Relaxed structures from a DFT study of N on O's site near the interface of amorphous HfO2 on amorphous InGaZn4O7

They can include metastable forms and reference structures, such as a clean host or a free molecule. Learned potentials proposed many of the starting structures, and made any amorphous part.

A periodic cell (Ga11Hf40In11NO156Zn44, charge -1), relaxed in r2SCAN:
263
Lattice="11 0 0 0 11 0 0 0 26.5684" pbc="T T T"
O 3.001 6.381 0.558
O 10.953 7.122 0.562
In 1.463 2.589 0.839
O 6.814 8.995 0.852
O 9.732 9.507 0.925
Zn 0.118 10.844 1.033
Zn 7.327 7.121 1.102
O 1.918 10.039 1.093
O 6.21 5.527 1.288
Zn 5.883 1.823 1.433
Zn 2.978 8.456 1.411
O 1.255 4.534 1.493
O 5.204 10.994 1.487
In 7.995 10.549 1.567
O 10.847 1.601 2.027
Zn 4.46 6.076 1.96
Zn 3.335 0.09 2.059
Zn 10.169 7.925 2.202
O 7.79 1.488 2.262
O 2.61 1.879 2.446
Zn 5.605 9.136 2.466
O 5.376 3.242 2.611
O 8.88 4.149 2.688
Zn 6.901 4.366 2.703
N 4.263 7.866 2.742
Ga 9.283 2.386 2.774
O 8.407 7.279 2.785
Zn 1.49 5.224 3.249
O 7.068 10.008 3.562
Zn 0.974 1.843 3.708
O 3.439 5.436 3.67
O 0.091 6.521 3.683
In 3.7 3.239 3.755
O 10.268 9.178 3.933
O 3.887 10.69 3.966
In 9.002 5.729 4.127
Zn 5.721 0.228 4.349
Ga 3.754 7.217 4.411
Zn 8.191 8.701 4.438
O 9.905 1.879 4.51
O 1.669 3.521 4.451
O 7.044 4.887 4.633
O 2.184 8.357 4.702
Zn 10.11 10.948 4.717
Ga 0.399 7.951 4.815
O 1.225 0.323 5.1
O 4.974 2.067 5.054
Ga 2.715 10.073 5.174
Zn 6.302 3.372 5.477
O 8.21 7.217 5.674
O 4.969 7.369 5.789
Zn 0.936 4.629 5.934
O 9.95 4.947 5.87
Zn 9.482 3.053 6.097
Zn 6.471 6.149 6.094
O 8.875 10.422 6.117
O 5.993 10.844 6.347
O 2.131 5.973 6.54
O 10.989 7.934 6.6
Ga 1.136 1.355 6.659
O 7.708 2.425 6.746
Zn 4.613 1.254 6.767
Zn 5.333 8.996 6.769
Ga 7.643 0.51 6.936
O 5.313 4.513 6.902
O 3.375 9.684 6.876
O 0.346 2.961 6.957
In 9.406 6.563 7.327
O 2.796 1.22 7.448
Zn 10.129 9.567 7.378
Zn 3.659 5.288 7.462
O 0.128 0.242 7.742
Zn 1.792 7.484 7.712
O 7.597 5.519 7.989
In 6.551 3.639 8.419
O 6.326 8.346 8.366
O 5.218 1.992 8.497
Ga 2.641 10.454 8.467
Zn 0.63 3.898 8.722
O 10.669 5.59 8.737
O 7.683 0.258 8.751
O 9.375 8.39 8.782
O 2.578 4.118 8.949
O 3.495 6.877 8.902
O 1.479 9.034 8.855
Zn 3.301 2.339 9.21
Ga 0.229 0.924 9.46
Zn 4.606 8.354 9.465
Zn 5.733 0.535 9.631
In 6.703 6.454 9.617
O 4.182 10.247 9.609
O 10.665 2.595 9.824
In 7.685 9.336 9.819
O 2.023 0.733 9.862
O 5.35 4.865 10.055
In 10.938 8.945 10.323
Zn 8.271 1.336 10.431
O 7.366 3.096 10.405
O 10.089 10.88 10.406
In 3.298 5.477 10.468
Ga 10.257 5.917 10.473
O 8.407 6.113 10.888
O 6.037 7.989 10.876
O 4.069 2.078 11.044
O 0.519 7.106 11.086
O 6.895 10.982 11.107
Zn 5.577 3.322 11.372
O 8.927 8.866 11.52
In 3.32 10.966 11.537
Zn 8.401 4.251 11.63
O 10.401 4.545 11.722
Zn 10.757 2.621 11.783
O 1.575 9.767 11.93
O 2.271 4.58 12.092
O 3.711 6.861 12.131
Zn 2.061 7.928 12.174
O 9.074 1.588 12.313
Zn 9.4 10.619 12.272
Zn 2.736 2.654 12.394
Zn 8.293 7.377 12.553
Ga 5.159 7.937 12.597
O 4.709 9.729 12.596
O 1.013 1.801 12.966
Zn 6.378 10.771 12.959
Zn 0.562 5.435 13.062
O 5.136 3.995 13.168
O 6.548 7.014 13.429
O 3.71 0.927 13.465
O 8.168 4.088 13.556
Zn 3.478 5.114 13.613
Zn 1.046 10.844 13.691
O 6.537 1.607 13.795
O 1.391 7.099 13.785
Ga 8.271 2.259 13.892
O 9.553 6.647 13.869
O 10.213 9.954 13.894
Zn 6.47 5.074 13.977
Zn 10.746 8.1 14.342
O 7.178 9.58 14.289
O 2.944 3.194 14.388
O 10.93 4.244 14.615
Zn 4.079 10.255 14.609
Hf 4.798 2.231 14.681
O 4.529 8.201 14.726
O 2.188 9.705 14.874
Hf 1.13 2.67 14.982
O 9.339 1.516 15.197
Hf 9.272 5.226 15.313
O 3.116 5.742 15.438
Hf 2.591 7.699 15.422
Hf 8.759 10.299 15.397
Hf 6.523 7.835 15.538
O 0.993 0.833 15.601
O 7.263 5.875 15.605
O 4.761 0.683 16.025
O 5.101 3.758 16.042
O 8.481 8.323 16.116
O 8.191 3.727 16.215
O 0.661 7.926 16.16
O 7.533 0.46 16.527
O 10.263 9.968 16.655
O 1.84 3.289 16.798
Hf 1.324 10.255 16.868
O 5.396 6.579 17.012
O 5.888 9.106 17.017
Hf 3.387 4.62 17.125
O 9.81 5.995 17.076
Hf 8.734 2.049 17.244
O 2.921 8.776 17.177
Hf 6.615 4.717 17.375
Hf 10.135 7.983 17.49
Hf 5.85 0.076 17.667
O 1.964 0.669 18.091
O 10.26 3.492 18.052
Hf 4.481 7.929 18.189
O 10.184 1.01 18.287
O 7.262 2.893 18.344
O 2.977 6.233 18.298
Hf 0.921 2.28 18.51
O 4.901 4.287 18.496
O 7.708 5.833 18.727
O 0.396 9.331 18.663
O 8.771 8.671 18.904
O 7.527 0.331 18.984
O 4.731 9.889 18.976
O 5.093 1.499 19.193
O 2.332 3.803 19.186
Hf 9.601 5.107 19.16
O 0.223 6.738 19.211
Hf 9.37 10.605 19.586
O 5.643 7.413 19.817
Hf 4.202 3.236 20.08
Hf 1.83 5.67 20.059
Hf 7.239 2.02 20.33
Hf 7.68 7.666 20.262
O 8.675 3.655 20.383
Hf 1.123 8.838 20.42
O 0.663 1.991 20.51
O 2.759 7.569 20.596
Hf 4.391 10.992 20.573
O 10.971 4.654 20.72
O 2.43 10.342 20.653
O 9.013 1.148 20.832
O 9.001 6.399 20.923
O 5.908 3.441 21.094
O 10.898 10.373 21.062
O 3.378 1.69 21.216
O 3.55 4.971 21.184
O 8.371 9.526 21.264
O 6.2 0.536 21.415
Hf 10.052 2.763 21.56
Hf 4.713 7.387 21.664
Hf 1.612 0.773 21.911
O 4.773 9.448 21.872
O 10.989 7.979 22.033
O 6.754 7.963 22.126
O 1.408 5.925 22.282
Hf 10.216 5.914 22.472
O 7.853 2.555 22.64
O 5.744 5.893 22.617
Hf 6.693 10.02 22.652
O 1.698 3.146 22.876
Hf 9.98 9.885 22.898
O 10.833 1.161 22.954
Hf 6.537 4.086 22.97
Hf 2.893 4.601 23.104
O 1.537 9.731 23.08
O 10.312 3.966 23.2
O 8.285 5.502 23.431
O 3.597 7.372 23.354
Hf 1.563 7.689 23.466
O 8.338 10.911 23.522
O 4.611 3.494 23.605
O 8.897 8.275 23.765
O 2.357 0.962 23.86
Hf 7.143 7.102 24.092
O 5.753 0.652 24.223
O 6.192 8.956 24.446
Hf 0.527 2.461 24.509
O 10.952 6.733 24.468
Hf 7.766 1.515 24.618
O 2.407 5.696 24.744
O 10.745 9.753 24.843
Hf 4.076 1.901 24.857
Zn 9.148 4.16 24.897
O 7.186 3.584 24.951
O 9.546 2.127 25.106
O 5.638 6.124 25.219
Hf 1.861 10.411 25.16
O 2.093 8.356 25.307
Hf 3.915 7.112 25.44
O 2.404 2.978 25.55
O -0.001 4.124 25.742
Hf 9.867 8.114 25.662
O 3.719 0.068 25.772
O 8.202 7.021 25.906
Hf 5.613 10.207 26.009
O 0.81 0.96 26.066
O 7.343 0.399 26.276
Zn 5.935 4.41 26.258
O 5.103 2.636 26.385
Hf 1.115 5.677 26.391
O 4.42 8.636 26.528

A periodic cell (Ga11Hf40In11NO156Zn44, charge -1), relaxed in r2SCAN:
263
Lattice="11 0 0 0 11 0 0 0 26.5684" pbc="T T T"
O 4.266 8.558 0.283
O 3.074 6.074 0.404
O 0.005 7.12 0.543
In 1.479 2.615 0.823
O 9.707 9.473 0.906
O 6.637 8.925 1.025
Zn 0.042 10.889 1.033
O 1.819 10.039 1.132
Zn 7.269 7.069 1.161
Zn 6.045 1.764 1.312
O 1.147 4.546 1.439
O 6.073 5.526 1.4
O 5.131 0.031 1.455
Zn 2.611 8.36 1.584
In 7.972 10.432 1.606
Zn 3.261 0.125 1.928
O 10.9 1.648 2.005
Zn 4.349 6.013 2.13
O 7.925 1.395 2.217
Zn 10.173 7.909 2.188
O 2.653 1.897 2.427
Zn 5.402 9.337 2.54
O 8.873 4.177 2.604
Ga 9.325 2.43 2.712
O 5.593 2.951 2.71
Zn 6.866 4.349 2.773
O 8.394 7.306 2.782
Zn 1.607 5.596 2.959
N 2.96 7.091 2.96
O 7.021 10.002 3.585
Zn 1.01 2.056 3.697
In 3.805 3.234 3.698
O 0.038 6.66 3.66
O 4.057 10.316 3.776
O 10.276 9.304 3.898
O 4.393 5.181 4.111
In 9.045 5.742 4.084
O 1.755 3.817 4.184
Zn 5.79 0.342 4.355
O 10.002 1.98 4.474
Zn 8.201 8.748 4.479
Zn 10.171 0.062 4.679
O 7.219 4.756 4.695
Ga 3.518 6.804 4.768
Ga 0.375 8.079 4.798
O 1.441 0.491 5.04
O 4.894 1.978 5.111
Ga 2.847 10.14 5.145
O 2.106 8.489 5.252
Zn 6.2 3.36 5.482
O 5.019 7.519 5.624
Zn 1.012 4.724 5.742
O 8.159 7.216 5.65
O 10.042 5.022 5.822
Zn 6.378 6.147 5.818
Zn 9.518 3.152 6.059
O 8.975 10.457 6.085
O 2.409 6.037 6.25
O 6.175 10.874 6.303
Ga 1.205 1.432 6.637
O 10.929 7.886 6.58
O 7.792 2.458 6.744
Zn 5.51 9.039 6.69
Zn 4.639 1.093 6.837
O 0.464 3.08 6.832
O 3.672 10.068 6.834
Ga 7.775 0.56 6.943
O 5.41 4.585 6.923
In 9.384 6.564 7.303
Zn 1.872 7.643 7.416
Zn 10.215 9.594 7.362
O 2.8 1.37 7.54
Zn 3.729 5.279 7.527
O 0.113 0.36 7.676
O 7.743 5.458 8.12
O 6.391 8.367 8.338
In 6.656 3.636 8.389
O 5.282 2.012 8.488
Ga 2.718 10.56 8.46
Zn 0.65 3.94 8.637
O 10.715 5.628 8.703
O 1.523 9.14 8.659
O 7.755 0.297 8.76
O 3.478 6.938 8.801
O 9.43 8.44 8.772
O 2.608 4.206 8.9
Zn 3.359 2.428 9.206
Ga 0.267 0.96 9.424
Zn 4.649 8.379 9.376
Zn 5.772 0.567 9.639
In 6.742 6.459 9.61
O 4.224 10.271 9.616
O 10.729 2.641 9.78
In 7.742 9.359 9.803
O 2.041 0.74 9.891
O 5.326 4.926 10.052
In 0.031 8.975 10.241
Zn 8.271 1.368 10.441
O 7.375 3.135 10.425
In 3.277 5.572 10.442
Ga 10.297 5.95 10.437
O 10.162 10.89 10.381
O 6.043 8.008 10.832
O 8.455 6.161 10.902
O 4.08 2.122 11.031
O 0.592 7.138 11.012
O 6.917 10.992 11.104
Zn 5.572 3.391 11.347
O 8.959 8.893 11.511
In 3.343 10.985 11.53
Zn 8.433 4.299 11.621
Zn 10.789 2.652 11.74
O 10.433 4.579 11.701
O 1.595 9.779 11.909
O 2.292 4.611 12.076
O 3.717 6.898 12.117
Zn 2.064 7.95 12.19
Zn 9.473 10.631 12.24
O 9.111 1.603 12.285
Zn 2.739 2.678 12.376
Zn 8.322 7.414 12.547
Ga 5.187 7.953 12.542
O 4.727 9.74 12.603
O 1.017 1.823 12.956
Zn 6.402 10.774 12.952
Zn 0.58 5.429 13.065
O 5.149 4.011 13.174
O 6.558 7.041 13.408
O 3.712 0.937 13.454
O 8.188 4.102 13.546
Zn 3.49 5.118 13.612
Zn 1.06 10.861 13.682
O 6.551 1.612 13.788
O 1.385 7.101 13.78
Ga 8.283 2.269 13.853
Zn 6.49 5.099 13.948
O 9.55 6.666 13.883
O 10.224 9.97 13.896
Zn 10.751 8.115 14.343
O 7.173 9.587 14.303
O 2.946 3.201 14.379
O 10.93 4.253 14.62
Zn 4.089 10.255 14.601
Hf 4.805 2.236 14.669
O 4.528 8.205 14.746
O 2.19 9.71 14.867
Hf 1.135 2.677 14.976
O 9.32 1.52 15.181
Hf 9.271 5.243 15.316
O 3.107 5.743 15.44
Hf 2.594 7.703 15.416
Hf 8.759 10.31 15.393
Hf 6.515 7.843 15.533
O 0.989 0.839 15.598
O 7.252 5.885 15.595
O 4.772 0.679 16.012
O 5.08 3.749 16.046
O 8.475 8.334 16.128
O 8.18 3.745 16.216
O 0.657 7.933 16.162
O 7.545 0.445 16.562
O 10.26 9.977 16.656
O 1.83 3.291 16.801
Hf 1.318 10.246 16.861
O 5.382 6.559 17.021
O 5.887 9.092 17.034
Hf 3.375 4.621 17.128
O 9.803 6.001 17.089
Hf 8.729 2.065 17.221
O 2.917 8.76 17.176
Hf 6.594 4.706 17.366
Hf 10.12 7.991 17.489
Hf 5.839 0.061 17.673
O 1.939 0.664 18.091
O 10.24 3.491 18.051
Hf 4.476 7.915 18.196
O 10.136 1.008 18.306
O 7.235 2.84 18.327
O 2.966 6.222 18.327
Hf 0.897 2.271 18.513
O 4.88 4.265 18.503
O 7.681 5.787 18.721
O 0.394 9.32 18.654
O 8.771 8.643 18.941
O 7.463 0.258 19.035
O 4.687 9.883 18.966
O 5.077 1.482 19.211
O 2.3 3.78 19.204
Hf 9.561 5.094 19.168
O 0.205 6.739 19.252
Hf 9.329 10.596 19.593
O 5.632 7.427 19.846
Hf 4.177 3.215 20.083
Hf 1.797 5.647 20.074
Hf 7.191 1.984 20.327
Hf 7.653 7.69 20.323
O 8.632 3.615 20.387
Hf 1.074 8.798 20.423
O 0.618 1.952 20.505
Hf 4.347 10.967 20.573
O 10.923 4.623 20.721
O 2.713 7.539 20.65
O 2.385 10.312 20.662
O 8.96 1.117 20.859
O 8.941 6.369 20.952
O 5.878 3.41 21.112
O 10.847 10.33 21.069
O 3.333 1.667 21.208
O 3.524 4.94 21.206
O 8.321 9.504 21.303
O 6.149 0.512 21.448
Hf 10.018 2.733 21.554
Hf 4.672 7.351 21.694
Hf 1.569 0.744 21.912
O 4.723 9.43 21.872
O 10.953 7.939 22.052
O 6.698 7.958 22.198
O 1.367 5.873 22.266
Hf 10.178 5.881 22.484
O 5.711 5.857 22.648
O 7.796 2.51 22.699
Hf 6.583 10.018 22.722
O 1.616 3.081 22.847
Hf 9.917 9.85 22.901
O 10.78 1.11 22.963
Hf 6.487 4.042 23.004
Hf 2.836 4.522 23.098
O 1.49 9.693 23.096
O 10.245 3.925 23.194
O 3.607 7.425 23.388
O 8.241 5.465 23.488
Hf 1.567 7.632 23.456
O 4.562 3.428 23.606
O 8.269 10.859 23.574
O 8.849 8.237 23.794
O 2.336 0.922 23.856
Hf 7.097 7.066 24.128
O 5.69 0.584 24.242
Hf 0.463 2.425 24.506
O 10.924 6.697 24.464
O 6.032 8.872 24.546
O 2.372 5.734 24.636
Hf 7.708 1.474 24.65
Hf 4.034 1.847 24.863
Zn 9.081 4.117 24.904
O 10.69 9.738 24.857
O 7.111 3.543 25.006
O 9.485 2.078 25.138
Hf 1.781 10.371 25.133
O 5.617 6.106 25.272
O 2.068 8.324 25.326
O 2.362 2.99 25.496
Hf 3.898 7.125 25.511
O 10.95 4.098 25.693
Hf 9.851 8.079 25.67
O 3.649 10.995 25.788
O 8.15 7.059 25.971
O 0.791 0.957 26.056
Hf 5.5 10.126 26.096
O 7.23 0.324 26.326
Zn 5.822 4.409 26.312
Hf 1.104 5.638 26.305
O 5.021 2.615 26.405

A periodic cell (Ga11Hf40In11NO156Zn44, net moment 1 μB), relaxed in r2SCAN:
263
Lattice="11 0 0 0 11 0 0 0 26.5684" pbc="T T T"
O 4.408 8.62 0.071
O 2.989 6.433 0.619
O 10.958 7.114 0.559
In 1.447 2.544 0.836
O 6.792 8.972 0.888
O 9.706 9.495 0.9
Zn 0.109 10.816 1.029
Zn 7.342 7.105 1.1
O 1.886 10 1.191
O 6.132 5.581 1.329
Zn 5.879 1.805 1.427
Zn 2.894 8.389 1.429
O 1.292 4.503 1.469
O 5.186 10.974 1.516
In 7.979 10.53 1.586
O 10.825 1.587 2.02
Zn 4.349 5.911 1.952
Zn 3.316 0.054 2.07
Zn 10.152 7.919 2.178
O 7.764 1.46 2.316
O 2.593 1.84 2.457
O 5.345 3.278 2.549
Zn 5.571 9.079 2.452
O 8.866 4.139 2.67
Zn 6.89 4.379 2.702
Ga 9.267 2.374 2.776
O 8.408 7.254 2.78
N 4.137 7.916 2.92
Zn 1.442 5.185 3.22
O 3.441 5.407 3.606
O 7.041 9.954 3.561
Zn 0.955 1.842 3.705
In 3.703 3.183 3.735
O 0.093 6.519 3.658
O 10.24 9.188 3.91
O 3.918 10.605 3.971
In 9.019 5.715 4.124
Zn 5.742 0.201 4.343
O 1.692 3.529 4.43
O 9.929 1.89 4.513
Zn 8.194 8.696 4.452
O 7.067 4.879 4.628
Ga 3.591 7.04 4.638
O 2.149 8.375 4.635
Zn 10.114 10.953 4.726
Ga 0.367 7.967 4.779
O 5.013 2.046 5.01
O 1.238 0.319 5.092
Ga 2.71 10.056 5.176
Zn 6.344 3.354 5.472
O 8.255 7.203 5.668
O 5.005 7.344 5.794
Zn 1.026 4.696 5.913
O 10.028 4.968 5.861
Zn 9.54 3.076 6.106
Zn 6.513 6.137 6.108
O 8.878 10.392 6.109
O 2.37 6.097 6.245
O 5.992 10.838 6.356
Ga 1.163 1.369 6.643
O 0.064 7.936 6.587
O 7.749 2.421 6.728
Zn 4.663 1.297 6.755
Zn 5.355 8.983 6.753
Ga 7.666 0.502 6.93
O 0.442 3.014 6.925
O 5.33 4.483 6.874
O 3.299 9.527 6.883
In 9.446 6.584 7.33
O 2.837 1.153 7.392
Zn 10.186 9.578 7.38
Zn 3.71 5.325 7.471
Zn 1.977 7.678 7.54
O 0.078 0.32 7.707
O 7.607 5.535 7.964
In 6.569 3.654 8.414
O 6.345 8.354 8.356
O 5.223 2.012 8.49
Ga 2.661 10.477 8.465
O 7.687 0.276 8.744
Zn 0.638 3.898 8.721
O 10.673 5.578 8.729
O 3.479 6.915 8.836
O 9.393 8.398 8.758
O 1.446 9.11 8.821
O 2.6 4.163 8.875
Zn 3.315 2.375 9.198
Ga 0.232 0.939 9.445
Zn 4.63 8.366 9.457
Zn 5.742 0.553 9.627
In 6.731 6.469 9.61
O 4.191 10.261 9.594
O 2.038 0.791 9.827
O 10.671 2.612 9.816
In 7.703 9.354 9.807
O 5.338 4.902 10.019
In 10.948 8.954 10.314
Zn 8.268 1.362 10.427
O 7.365 3.128 10.399
In 3.282 5.523 10.44
O 10.096 10.891 10.386
Ga 10.279 5.927 10.465
O 8.427 6.128 10.877
O 6.047 8.005 10.863
O 4.075 2.109 11.028
O 0.546 7.117 11.064
O 6.903 10.997 11.098
Zn 5.572 3.368 11.359
O 8.941 8.875 11.504
In 3.327 10.995 11.527
Zn 8.412 4.274 11.635
O 10.414 4.562 11.721
Zn 10.766 2.638 11.777
O 1.582 9.802 11.912
O 2.285 4.603 12.067
O 3.712 6.901 12.086
Zn 2.067 7.964 12.172
O 9.08 1.609 12.296
Zn 9.413 10.636 12.252
Zn 2.743 2.676 12.389
Zn 8.303 7.394 12.551
Ga 5.165 7.956 12.586
O 4.712 9.75 12.583
Zn 6.38 10.789 12.949
O 1.02 1.827 12.964
Zn 0.562 5.458 13.066
O 5.142 4.022 13.158
O 6.552 7.029 13.417
O 3.713 0.95 13.451
O 8.178 4.109 13.558
Zn 3.481 5.129 13.604
Zn 1.048 10.871 13.688
O 6.542 1.624 13.784
O 1.396 7.122 13.773
Ga 8.274 2.279 13.874
O 9.559 6.666 13.872
O 10.215 9.976 13.877
Zn 6.479 5.089 13.979
Zn 10.751 8.126 14.333
O 7.175 9.592 14.278
O 2.951 3.216 14.383
O 10.935 4.271 14.625
Zn 4.081 10.272 14.597
Hf 4.805 2.245 14.674
O 4.527 8.212 14.709
O 2.19 9.725 14.869
Hf 1.139 2.696 14.983
O 9.33 1.53 15.184
Hf 9.283 5.258 15.334
O 3.116 5.76 15.43
Hf 2.589 7.717 15.416
Hf 8.753 10.325 15.376
Hf 6.519 7.848 15.528
O 0.995 0.858 15.596
O 7.27 5.895 15.608
O 4.765 0.694 16.013
O 5.11 3.773 16.032
O 8.478 8.345 16.112
O 8.204 3.755 16.225
O 0.657 7.94 16.154
O 7.536 0.47 16.532
O 10.262 9.995 16.624
O 1.844 3.311 16.803
Hf 1.323 10.277 16.862
O 5.388 6.577 17.01
O 5.881 9.11 17.006
Hf 3.394 4.637 17.117
O 9.823 6.022 17.11
Hf 8.738 2.065 17.23
O 2.914 8.78 17.179
Hf 6.612 4.719 17.375
Hf 10.115 8.025 17.471
Hf 5.849 0.078 17.662
O 1.961 0.69 18.085
O 10.261 3.51 18.062
Hf 4.479 7.929 18.188
O 10.17 1.026 18.291
O 7.254 2.875 18.334
O 2.979 6.232 18.309
Hf 0.919 2.296 18.516
O 4.896 4.274 18.496
O 0.356 9.38 18.647
O 7.697 5.821 18.736
O 8.762 8.67 18.913
O 7.511 0.303 18.996
O 4.732 9.885 18.967
O 5.091 1.492 19.201
O 2.326 3.798 19.21
Hf 9.583 5.11 19.177
O 0.273 6.819 19.291
Hf 9.369 10.607 19.576
O 5.642 7.418 19.824
Hf 4.195 3.225 20.082
Hf 1.845 5.67 20.076
Hf 7.221 1.997 20.319
Hf 7.672 7.679 20.282
O 8.663 3.642 20.382
Hf 1.082 8.781 20.383
O 0.648 1.984 20.517
O 2.757 7.565 20.614
O 2.407 10.307 20.611
Hf 4.367 10.971 20.564
O 10.961 4.663 20.729
O 8.997 1.13 20.842
O 8.993 6.399 20.931
O 5.903 3.421 21.102
O 10.889 10.344 21.061
O 3.352 1.667 21.204
O 3.572 4.987 21.19
O 8.362 9.519 21.285
O 6.179 0.519 21.421
Hf 10.035 2.745 21.562
Hf 4.702 7.373 21.664
Hf 1.597 0.724 21.88
O 4.739 9.437 21.881
O 6.731 7.97 22.147
O 10.972 7.977 22.058
O 1.412 5.927 22.306
Hf 10.224 5.897 22.469
O 5.749 5.882 22.638
O 7.853 2.534 22.664
Hf 6.636 10.026 22.687
O 10.833 1.148 22.948
O 1.725 3.197 22.918
Hf 9.928 9.871 22.874
Hf 6.541 4.067 22.971
Hf 2.931 4.637 23.123
O 1.592 9.727 23.066
O 10.312 3.944 23.201
O 8.286 5.484 23.435
O 3.59 7.329 23.362
Hf 1.558 7.702 23.464
O 4.622 3.478 23.62
O 8.306 10.886 23.553
O 2.345 0.972 23.839
O 8.867 8.257 23.778
Hf 7.128 7.077 24.088
O 5.738 0.608 24.229
Hf 0.535 2.455 24.49
O 10.967 6.716 24.482
O 6.11 8.906 24.483
Hf 7.76 1.507 24.639
O 2.455 5.679 24.814
O 10.757 9.708 24.801
Hf 4.061 1.887 24.851
Zn 9.142 4.144 24.894
O 7.182 3.58 24.971
O 9.544 2.106 25.106
Hf 1.845 10.41 25.11
O 5.621 6.11 25.245
O 2.122 8.367 25.304
Hf 3.927 7.146 25.451
O 2.4 2.94 25.573
O 10.99 4.11 25.743
Hf 9.858 8.096 25.651
O 3.695 0.043 25.776
O 8.195 6.995 25.912
Hf 5.585 10.192 26.033
O 0.799 0.924 26.059
O 7.305 0.394 26.309
Zn 5.907 4.406 26.26
O 5.103 2.618 26.378
Hf 1.099 5.656 26.376
